{"formula": "Cs2NaBP2", "sg": "C2/m", "xc": "r²SCAN+rVV10", "volume [Å³ per atom]": 31.2}
{"formula": "cubic Rb2NaTlF6", "sg": "Fm-3m, No. 225", "xc": "DFT (r2SCAN)", "energy of formation [eV per atom]": -2.67}
{"formula": "rhombohedral HfNb2Co9", "sg": "R-3m, No. 166", "xc": "DFT (r2SCAN)", "states at the Fermi level [per eV per atom]": 1.10}
{"formula": "monoclinic iron(III) tantalate", "sg": "P2/c, No. 13", "xc": "r²SCAN+U", "field gradient Vzz (Fe) [×10²¹ V/m²]": 1.60, "field gradient's asymmetry (Fe)": 0.19, "field gradient Vzz (Ta) [×10²¹ V/m²]": 16.8, "field gradient's asymmetry (Ta)": 0.33, "quadrupole coupling size (Ta) [MHz]": 1290, "highest NQR line (Ta) [MHz]": 273}
{"formula": "trigonal FeIrCl6", "sg": "P-31c, No. 163", "xc": "r²SCAN+U+rVV10", "sizes of spin moments (with spin-orbit coupling, Fe) [μB]": 4.03}
{"formula": "orthorhombic SmCuTeS", "sg": "Pbca, No. 61", "xc": "DFT (r2SCAN)", "remark": "4f levels left out", "energy above hull [meV/atom]": 0.0, "density [g/cm³]": 6.82, "formation energy with spin-orbit coupling [eV/atom]": -1.392}
{"formula": "orthorhombic GdPoAt", "sg": "Pmmn, No. 59", "xc": "r²SCAN+rVV10", "electrons per atom (filled shells, At 6p)": 5.2, "band centre from the valence band top (filled shells, At 6p) [eV]": -2.09}
{"formula": "tetragonal Sr2AuZn4Ge3", "sg": "P-4m2, No. 115", "xc": "DFT (r2SCAN)", "states at the Fermi level per eV per atom of its element (Sr 4d)": 0.33, "states at the Fermi level per eV per atom of its element (Au 5d)": 0.067, "states at the Fermi level per eV per atom of its element (Zn 3d)": 0.012, "states at the Fermi level per eV per atom of its element (Ge 4s)": 0.019, "states at the Fermi level per eV per atom of its element (Ge 4p)": 0.38}
{"formula": "Ca2IrCu3Ga4", "sg": "P-4m2", "xc": "DFT (r2SCAN)", "interband ε2 (0.5 eV)": 67, "interband ε2 (0.75 eV)": 58, "interband ε2 (1 eV)": 50, "interband ε2 (1.25 eV)": 34, "interband ε2 (1.5 eV)": 26, "interband ε2 (2 eV)": 13}
{"formula": "orthorhombic Co2Sn", "sg": "Pnma, No. 62", "xc": "DFT (r2SCAN)", "states at Fermi level with spin-orbit coupling [per eV per atom]": 0.56}
{"formula": "monoclinic Li4Ca3Sn2N6", "sg": "C2/m, No. 12", "xc": "DFT (r2SCAN)", "mean electron mass [electron masses]": 0.30}
{"formula": "monoclinic Na2BaCuV2O8", "sg": "C2/c, No. 15", "xc": "r²SCAN+U", "mean spins with what they induce (Cu) [μB]": 1}